Calculated properties

the reaction Ru(C2H5)Cp(CO)2* → RuCp(CO)2* + C2H5* on Ru(10-15) precovered with 4.1 C2H5 per nm² (1.69 nm² cell) was studied in optB88-vdW//rev-vdW-DF2 (remark: the same calculation in rev-vdW-DF2 missed its lab check on clean surfaces' barriers), where its forward activation barrier from the adsorbed reactant equals 0.62 eV.

Within r2SCAN ΔSCF on r2SCAN+rVV10 geometries, a Ta atom (in C16H40N4Ta; bonded to 4 N, and to O of the surface) of reacted Ta(NtBu)(NEt2)3 (turned into C16H40N4Ta (with H from the slab, on O)) on hydroxylated monoclinic HfO2(-111) surface (2.3 terminal OH/nm², 2.3 bridging OH/nm²) (coverage = 0.57/nm2) (remark: its lab check passed, but had no case like this; its calibration, in a metal, may not carry over; other products may be lower; less sure for a transition metal in a compound) is found to have a Ta 4f7/2 BE (vs. E_vac of the adsorbate-free surface, one-point calibration to experiment) of 29.26 eV.

Within ωB97M-V//ωB97X-D3(BJ), the gas-phase protolysis SiF2(OH)2 + H2O → SiF(OH)3 + HF is found to have a ΔHr(T = 298 K) of 37.4 kJ mol⁻¹, a ΔGr at 1 bar and 100 °C of 40.7 kJ mol⁻¹, a ΔGr at 1 bar and 200 °C of 41.4 kJ mol⁻¹, a ΔGr at 1 bar and 300 °C of 41.9 kJ mol⁻¹ and a ΔGr at 1 bar and 400 °C of 42.2 kJ mol⁻¹.

A Ga atom (bonded to 1 O at 1.88 Å, 2 N at 1.91 Å and 1 F at 1.92 Å; bonded to the added F; 0.8 Å into the Al0.25Ga0.75N from the interface at the Ga face (0001) of Al0.25Ga0.75N) at an N vacancy with added F (charge 0; 0.6 Å into the Al0.25Ga0.75N from the interface at the Ga face (0001) of Al0.25Ga0.75N) in a stack of Al2O3 on Al0.25Ga0.75N(0001) was studied in HSE06 ΔSCF (remark: atoms' shifts narrowly missed their lab check; one small model of the interface; the glass has partly ordered), where its Ga 2p BE shift (reference: mean line position inside defect-free Al0.25Ga0.75N) equals 1.16 eV.

A Si atom (bonded to 2 H, and to O of the surface) of intact adsorbed SiH2 on hydroxylated α-quartz SiO2(0001) (9.7 geminal OH/nm²) (coverage = 0.70/nm2) was studied in r2SCAN ΔSCF on r2SCAN+rVV10 geometries (remark: not checked against measurements), where its ΔEB(Si 2p3/2) relative to Si bound to 2 H in SiH2(g) equals -2.59 eV, its initial-state contribution to the Si 2p3/2 core-level shift relative to Si bonded to 2 H in gas-phase SiH2 equals -0.96 eV and its core-hole screening part of the Si 2p3/2 CLS relative to Si coordinated to 2 H in an isolated SiH2 molecule equals -1.63 eV.

A surface Si atom (bonded to Cl, 2 Si and Ge; 3.4 Å below the adsorbate-free surface's top heavy atom) beside intact adsorbed RuO4 on Si0.5Ge0.5(100)-(2×1), with one Cl on each dimer atom (coverage 0.82 per nm²) was studied in HSE06 ΔSCF on r2SCAN+rVV10 geometries (remark: its lab check passed, but had no case like this; one random arrangement of the alloy; at best metastable, as a reacted form is lower; a bond of the surface opens), where its Si 2p3/2 BE (vs. E_vac of the adsorbate-free surface, one-point calibration to experiment) equals 106.24 eV and its Si 2p3/2 BE shift from the substrate signal equals 0.81 eV.

A hydrogen–gallium defect pair (H_i–Ga_Al) in α-aluminum(III) oxide in R-3c (spin magnetic moments of 0 and 1 μB in charge states +1 and 0, respectively, metastable in charge state +1) was studied in HISS (remark: one charge is never the lowest (negative U); other motions may carry the capture; one vibration describes it poorly; from an extrapolated curve; such barriers missed their lab check, and real ones can be far lower), where its Marcus activation energy for hole capture by the defect in charge state 0 equals 0.26 eV.

Within r2SCAN, a pair of substitutional manganese (replacing copper) and interstitial carbon atoms in copper dialuminide in I4/mcm (θ-phase supercell with 96 lattice sites) (remark: not checked against measurements; the functionals find different magnetic states; only an order of magnitude, with no vibrational entropy) is found to have a base-10 logarithm of the mass-action constant for pair formation at 100 °C (dilute solution, concentrations per host atom) of 6.9 and a base-10 logarithm of the mass-action constant for pair formation at 400 °C (dilute solution, concentrations per host atom) of 4.3.

Within r2SCAN+rVV10, the reaction Si-H* + Ti(OMe)4 → Si-Ti(OMe)3* + MeOH (ligand exchange on a hydrogen-ended surface) on dimerized silicon (100)-(2×1) with one Si–H bond per dimer atom (1.18 nm² surface cell) (remark: so low a frequency is only rough) is found to have a lower limit on νi of the TS imaginary mode of 165 cm⁻¹.

Within PBEsol on HSE06 geometries, a molybdenum-for-indium substitution (Mo_In) in bixbyite diindium trioxide (charge +1, spin 1, on the In site with 6 O at a mean 2.19 Å, about C2 symmetry, nucleus: In with 6 O at 2.13 to 2.26 Å, 3.38 Å from the atom with the most spin, mean of 2 alike) (remark: the isotropic part lacks core polarization) is found to have an A_iso(¹¹⁵In) of 161 MHz and a b(¹¹⁵In) (A∥ = a + 2b) of 2.37 MHz.

Be_Nb in a-NbN (site-averaged) was studied in PBEsol on r2SCAN geometries (remark: not checked against measurements; a learned potential made the glass; some hops differ from the host atom's; only 1 site gave a value; sites were chosen for an easy hop of the host's atom), where its impurity–vacancy binding energy with a neighboring V_Nb (positive values mean attraction) equals -0.57 eV and its Ea(vacancy hop) − Ea(Nb self-hop), from barrier difference minus vacancy binding equals -1.44 eV.

The reaction Hf-O + HCl → Hf-Cl + H-O of one molecule with one Hf-O bond in amorphous Hf2Si2O5N2 (lowest found in a search over such bonds) was studied in PBE0-D3(BJ) on r2SCAN+rVV10 geometries (remark: barely checked against measurements; a learned potential made the glass; probably about 0.2 eV too low, to judge by coupled cluster on molecules; the search is unsure in glasses with a metal; the molecule may have easier ways to react; the attacked bond doesn't fully break), where its transition-state energy relative to the gas-phase molecule and pristine glass equals 0.21 eV.

tetragonal (P42/nmc) Hf0.5Zr0.5O2 with Ba on 3.12% of the cation sites and compensating vacancies on 1.56% of the O sites (clamped to the polar phase's (001) plane at +1% biaxial strain, in its own lowest orientation, one quasi-random Zr16Hf15BaO63 cell) was studied in HSE06 on r2SCAN+rVV10 geometries (remark: not checked against measurements; the tetragonal cell is distorted, and is tetragonal only on average), where its highest occupied state relative to that of the polar Pca2_1 film (anion alignment) equals -0.06 eV and its conduction band minimum relative to that of the polar Pca21 film (aligned at the anions) equals 0.34 eV.

the elementary step CpZrCl3* + Al(CH3)2* → CpZrCl2* + Al(CH3)2Cl* on ZrAl3(110) (D0_23, Al-terminated) was studied in rev-vdW-DF2 (remark: the barrier may be too low, as DFT didn't follow the whole path), where its dTS(Zr-Cl), breaking bond equals 3.45 Å, its Cl–Al distance in the transition state, forming bond equals 3.01 Å, its imaginary frequency of the transition state (magnitude, rigid slab) equals 62 cm⁻¹, its transition-state net Bader charge of the adsorbate equals -1.70 e and its ZPE difference between transition state and initial state equals 0.00 eV.

Within B3LYP-D4/C-PCM, Hf(OH)3-NH2 dissolved in water (before the bond indicated by the dash is attacked) is found to have a Hf–N distance to the leaving group of 2.054 Å.

Within r2SCAN+rVV10, one N2 molecule in glassy Al3O3N (at one cell's bottleneck, in a ring of 5 Al, 2 N and 3 O atoms, centred 2.01 Å from the nearest atom of the undisturbed glass, closest contact N to O 2.15 Å, at the transition state) (remark: a learned potential made the glass; bonds of the glass change; for the intact gas, which may also react with the glass; the gas is partly an ion, which semilocal DFT favours; a lower path may be missing) is found to have a guest harm. vib. freq. (highest, glass fixed) of 2250 cm⁻¹, a rigid-host harmonic frequency ω of guest mode 2 (in descending order of frequency) of 560 cm⁻¹, a 3rd highest harmonic normal-mode frequency of the gas species with the glass network fixed of 440 cm⁻¹, a 4th highest harmonic frequency of the guest (host atoms fixed) of 320 cm⁻¹ and a 5th highest harmonic frequency of the guest (host atoms fixed) of 260 cm⁻¹.

Within ωB97M-V//ωB97X-D3(BJ), gaseous S(NEtMe)2 (name: bis(ethylmethylamido)sulfur) is found to have a ΔE_relax (cation, neutral geometry → cation geometry) of -1.03 eV.

Within HSE06 on r2SCAN geometries, an O atom (bonded to 1 In, 2 Ga and 1 Zn; to 1 In and 2 Ga without the defect; 2.95 Å from the defect) at an O vacancy with one H 4.2 Å away (charge -1; as H on metal; the missing O was bonded to 2 In and 1 Zn; the metals nearest to the vacant site are In at 1.6 Å, In at 1.8 Å, Zn at 2.2 Å, Zn at 2.6 Å and In at 3.4 Å) in low-density amorphous InGaZnO4 (5.24 g/cm³) (remark: such values missed their lab check; a learned potential made the glass; metals trap two of the electrons, and in HSE06 such forms are almost never as stable as charge +1) is found to have a C_Q (e²qQ/h) of ¹⁷O of -3.49 MHz.

La-doped m-Hf0.25Zr0.75O2 (P21/c), 6.25 cat% La, with 1.56% compensating O vacancies (0 GPa, Zr23Hf7La2O63 quasirandom supercell, single configuration) was studied in LDA (remark: not checked against measurements), where its ε∞ (mean) equals 5.21.

gaseous SnH2(CO) (name: carbonyldihydridotin) was studied in ωB97M-V//ωB97X-D3(BJ) (remark: not checked against measurements), where its electron affinity (adiabatic, anion in loosely held pieces) equals 0.83 eV and its VDE of the anionic complex of weakly interacting fragments equals 1.20 eV.

A Si dangling bond (backed by three Si, a centre of the Pb family) with As in place of the Si near the interface of Si4O5N2 on Si(001) (0.9 Å into the Si from interface 1) was studied in HISS (remark: one site in one model; shallow levels aren't counted), where its stable charge state throughout the Si band gap equals 0.00 e.

A C atom (in C9H21O3Ti; bonded to H, O and 2 C; one of 3 alike) of the adsorbed product of the step O-H* + Ti(OiPr)4 → O-Ti(OiPr)3* + iPrOH on amorphous Ta2O5 surface at a coverage of 4.7 OH per nm² (coverage = 0.79/nm2) was studied in r2SCAN+rVV10 (remark: one small patch, and a learned potential made the glass; the surface is metastable, as it has a lower form; the product may have lower forms), where its interatomic distance between bonded C and H atoms equals 1.10 Å, its interatomic distance between bonded C and O atoms equals 1.43 Å, its d_C-C equals 1.52 Å and its height relative to the topmost heavy atom of the surface before adsorption equals 1.6 Å.

Within r2SCAN ΔSCF on HSE06 geometries, an Al atom (bonded to 4 N at 1.79 to 1.90 Å; 1.8 Å from the defect's centre; 1.5 Å into the Al0.25Ga0.75N from the interface at the N face (000-1) of Al0.25Ga0.75N) at an N dangling bond (backed by two Ga and one Al) (charge -1; 1.0 Å into the Al0.25Ga0.75N from the interface at the N face (000-1) of Al0.25Ga0.75N) in a stack of SiO2 on the polar planes of Al0.25Ga0.75N (remark: atoms' shifts narrowly missed their lab check; one small model of the interface; the frozen core made Al's shifts 12% off in test molecules) is found to have an Al 2p BE shift (reference: mean line position inside defect-free Al0.25Ga0.75N) of -1.22 eV.

Within r2SCAN+rVV10, a shorted metal-ferroelectric-metal structure of Pca2_1 HfO2(111) with Ru(0001) as top and bottom electrodes (6 cation planes thick, hcp Ru strained to fit the film, abrupt single-domain model, polarization counted from cubic fluorite, with 1/2 H added for each outermost cation at its top interface, polarized toward the top interface) (remark: not checked against measurements) is found to have an out-of-plane electric field E_film (negative if opposed to the polarization P) of 0.8 MV/cm.

interstitial Ga near the interface of amorphous SiO2 on amorphous InGaZnO4 (model 2) (d = 2.3 Å from interface 2 into a-SiO2, bonding: 5 O (q = +3), 1 O (q = +1)) was studied in r2SCAN (remark: one site in one model; one charge is only metastable; not converged with the cell's size; an unsure charge correction; its depth differs with its charge; the same calculation in HSE06 missed its lab check), where its (+3/+2) charge transition level above the VBM of amorphous InGaZnO4 equals 3.02 eV and its (+3/+1) charge transition level above the VBM of amorphous InGaZnO4 equals 2.02 eV.

gaseous S2F10 (name: disulfur decafluoride) was studied in G0W0@ωB97X-D3(BJ)//ωB97X-D3(BJ) (remark: not checked against measurements), where its negative of the energy of occupied level 8 relative to vacuum, counted from the highest, degenerate levels grouped equals 20.4 eV, its negative of the energy of occupied level 9 relative to vacuum, counted from the highest, degenerate levels grouped equals 22.0 eV, its negative of the energy of occupied level 10 relative to vacuum, counted from the highest, degenerate levels grouped equals 22.9 eV, its negative of the energy of occupied level 11 relative to vacuum, counted from the highest, degenerate levels grouped equals 25.9 eV, its negative of the energy of occupied level 12 relative to vacuum, counted from the highest, degenerate levels grouped equals 27.1 eV and its negative of the energy of occupied level 13 relative to vacuum, counted from the highest, degenerate levels grouped equals 38.3 eV.

Within HSE06 ΔSCF on r2SCAN+rVV10 geometries, a Cl atom (in BCl2; bonded to B, and to Si of the surface) of reacted BCl3 (split into BCl2 (on C and Si) and Cl (on Si)) on 4H-SiC (11-20), clean (coverage = 0.93/nm2) (remark: its lab check passed, but had no case like this; other products may be lower) is found to have a Cl 2p3/2 BE (vs. E_vac of the adsorbate-free surface, one-point calibration to experiment) of 206.30 eV.

a Si vacancy near the interface of HfSiO4 on Si(001) (1.8 Å into the Si from interface 1, the upper (001) face of Si against HfSiO4, at a site bonded to 4 Si) was studied in TASK (remark: one site in one model; the defect moves or rebonds away from this site; includes a wider rearrangement of the stack; the same calculation in HSE06 missed its lab check), where its thermodynamic transition level ε(+1/0) relative to the Si valence band maximum equals 0.53 eV.

tantalum atom in place of aluminum at the Σ5 [001](310) symmetric tilt grain boundary in L12 Al3Sc (solute coverage of one atom per 1.06 nm²) was studied in r2SCAN (remark: not checked against measurements), where its Rice-Wang strengthening energy per solute atom (positive = strengthening, negative = embrittling), solute in its most stable site on either fracture surface equals 0.94 eV, its ΔW_sep (solute at its lowest-energy fracture-surface site) equals 0.14 J m⁻² and its free-surface segregation energy ΔE_seg^FS in Al3Sc, relative to the solute on a substitutional bulk site, for the most stable site on either fracture surface (negative = segregation favored) equals -0.58 eV.

the reaction SiH3N(CH3)2* → SiH2N(CH3)2* + H* on Ni/Si-terminated NiSi(111) precovered with 3.5 N(CH3)2 per nm² (1.16 nm² cell) was studied in rev-vdW-DF2 (remark: the barrier may be far too high, as the path may not begin at the reactant's lowest pose; getting through the layer probably has a higher barrier), where its dTS(Si-H), breaking bond equals 2.10 Å, its imaginary frequency of the transition state (magnitude, rigid slab) equals 445 cm⁻¹, its transition-state net Bader charge of the adsorbate equals -0.02 e and its ZPE difference between transition state and initial state equals -0.03 eV.

Nb on Ga's site in β-Ga2O3 in C2/m (octahedral Ga site, charge +1, 1 unpaired electron, no free-carrier scattering, 1e20 defects/cm³, 300 K, relaxation-time approximation) was studied in HSE06 (partly with r2SCAN force constants) + T-matrix and Boltzmann transport (remark: the same calculation in r2SCAN missed its lab check on dopants that give free carriers; the defect's scattering is probably a little low; leaves out scattering by the defect's spin or reorientation), where its 50% accumulation frequency of the lattice thermal conductivity equals 2.2 THz and its Λph at 50% cumulative κph equals 75 nm.

the gas-phase reaction WF6 + Si(NH2)(OSiH3)3 → W(NH2)F5 + SiF(OSiH3)3 (second reactant: a molecular model of an amino group on oxide; surface modeled: silicon oxynitride) was studied in PW6B95-D3(BJ)//ωB97X-D3(BJ) (remark: not checked against measurements), where its ΔHr(T = 298 K) equals -42.1 kJ mol⁻¹.